With HSE06 on r²SCAN geometries, we obtain for an O atom (bonded to 1 Ga and 3 Zn; to 1 In, 1 Ga and 2 Zn without the defect; 3.82 Å from the defect) at interstitial H (charge +1; as a hydroxyl; nearest metals Ga at 2.5 Å, Zn at 2.7 Å, In at 2.8 Å, Ga at 3.4 Å and Ga at 3.4 Å) in amorphous indium gallium zinc oxide with an atomic ratio of In:Ga:Zn = 1:3:2 (remark: such values missed their lab check; a learned potential made the glass) a ¹⁷O quadrupole coupling constant (C_Q) of -3.66 MHz.

With HSE06 on r²SCAN geometries, we obtain for an O atom (bonded to 2 In and 1 Ga; 3.11 Å from the defect) at interstitial H (charge -1; as a hydroxyl; nearest metals Ga at 2.5 Å, In at 2.6 Å, In at 2.9 Å, Ga at 3.0 Å and In at 3.1 Å) in a-In-Ga-O (cation ratio In:Ga = 3:1) (remark: such values missed their lab check; a learned potential made the glass; metals trap two of the electrons, and in HSE06 such forms are almost never as stable as charge +1) a ¹⁷O quadrupole coupling constant (C_Q) of 6.28 MHz.

With HSE06 on r²SCAN geometries, we obtain for an O atom (bonded to 2 In and 1 Zn at 2.03 to 2.07 Å) in InGaZnO4 in a low-density amorphous state at 5.53 g/cm³ (sample 4, generated by quenching, no defect introduced) (remark: such values missed their lab check; a learned potential made the glass) a ¹⁷O quadrupole coupling constant (C_Q) of 5.25 MHz.

With HSE06 on r²SCAN geometries, we obtain for an O atom (bonded to 2 In and 1 Ga; to 1 In and 2 Ga without the defect; 3.68 Å from the defect) at an O vacancy (charge +2; the missing O was bonded to 1 In and 2 Ga; nearest metals Ga at 2.3 Å, Ga at 2.4 Å, In at 2.4 Å, Ga at 3.1 Å and Ga at 3.1 Å) in a-In-Ga-O (cation ratio In:Ga = 2:1) (remark: such values missed their lab check; a learned potential made the glass; the structure isn't a minimum in HSE06; includes a lasting rearrangement of the glass) a ¹⁷O quadrupole coupling constant (C_Q) of 6.17 MHz.

With r2SCAN, we obtain for an O atom (bonded to 2 In and 1 Ga at 1.86 to 2.40 Å) in amorphous indium gallium zinc oxide with an atomic ratio of In:Ga:Zn = 2:1:1 (sample 4, generated by quenching, no defect introduced) (remark: such values missed their lab check; a learned potential made the glass) a ¹⁷O quadrupole coupling constant (C_Q) of 5.41 MHz and an EFG tensor asymmetry of 0.75.

With HSE06 on r²SCAN geometries, we obtain for an O atom (bonded to 2 Ga and 1 Zn; 3.62 Å from the defect) at interstitial H (charge +1; as a hydroxyl; nearest metals Ga at 2.4 Å, In at 2.4 Å, In at 2.7 Å, Zn at 2.8 Å and Zn at 3.0 Å) in amorphous In-Ga-Zn oxide (In:Ga:Zn = 2:1:2) (remark: such values missed their lab check; a learned potential made the glass) a ¹⁷O quadrupole coupling constant (C_Q) of 4.78 MHz.

With HSE06 on r²SCAN geometries, we obtain for an O atom (bonded to 2 In, 1 Ga and 1 Zn at 1.95 to 2.35 Å) in amorphous indium gallium zinc oxide with an atomic ratio of In:Ga:Zn = 3:1:1 (sample 2, generated by quenching, no defect introduced) (remark: such values missed their lab check; a learned potential made the glass; the sign means little, as η is near 1) a ¹⁷O quadrupole coupling constant (C_Q) of 1.97 MHz.

With r2SCAN, we obtain for an O atom (bonded to 3 In and 1 Zn at 2.01 to 2.36 Å) in amorphous indium gallium zinc oxide with an atomic ratio of In:Ga:Zn = 2:1:3 (sample 1, generated by quenching, no defect introduced) (remark: such values missed their lab check; a learned potential made the glass) a ¹⁷O quadrupole coupling constant (C_Q) of 2.00 MHz and an EFG tensor asymmetry of 0.21.

With HSE06 on r²SCAN geometries, we obtain for an O atom (bonded to 3 Ga; 2.87 Å from the defect) at interstitial H (charge -1; as H on metal; nearest metals Ga at 1.5 Å, Ga at 1.9 Å, Ga at 3.1 Å, Ga at 3.6 Å and In at 3.8 Å) in amorphous In-Ga-Zn oxide (In:Ga:Zn = 2:3:1) (remark: such values missed their lab check; a learned potential made the glass; usually not the lowest form at this charge; includes a lasting rearrangement of the glass) a ¹⁷O quadrupole coupling constant (C_Q) of 5.61 MHz.

Calculations on an O atom (bonded to 4 In; 2.75 Å from the defect) at an O vacancy (charge 0; the missing O was bonded to 4 In; nearest metals In at 1.8 Å, In at 2.2 Å, In at 2.9 Å, In at 3.0 Å and In at 3.1 Å) in glassy In2O3 with r2SCAN (remark: such values missed their lab check; a learned potential made the glass; it may ionize in a larger cell; includes a lasting rearrangement of the glass) yield a ¹⁷O quadrupole coupling constant (C_Q) of -1.68 MHz and an EFG tensor asymmetry of 0.41.

Calculations on an O atom (bonded to 2 Ga and 1 Zn; 2.66 Å from the defect) at interstitial H (charge -1; as H on metal; nearest metals Ga at 1.6 Å, Zn at 1.8 Å, Zn at 2.8 Å, Ga at 2.9 Å and Ga at 2.9 Å) in a-Ga-Zn-O (cation ratio Ga:Zn = 1:2) with HSE06 on r²SCAN geometries (remark: such values missed their lab check; a learned potential made the glass; usually not the lowest form at this charge) yield a ¹⁷O quadrupole coupling constant (C_Q) of 5.71 MHz.

With HSE06 on r²SCAN geometries, we obtain for an O atom (bonded to 4 Zn at 1.92 to 2.02 Å) in amorphous indium gallium zinc oxide with an atomic ratio of In:Ga:Zn = 1:3:6 (sample 2, generated by quenching, no defect introduced) (remark: such values missed their lab check; a learned potential made the glass) a ¹⁷O quadrupole coupling constant (C_Q) of 0.71 MHz.